{"formula": "PtGaGe", "sg": "F-43m", "xc": "DFT (r2SCAN)", "volume [Å^3/atom]": 18}